Within PET-MAD (a learned potential), O2 on Ru(0001) precovered with 3/4 ML O under +2% strain is found to have a ΔE‡(O2 dissociation) of 0.00 eV and an O2 dissociative adsorption energy E_ads of -4.87 eV.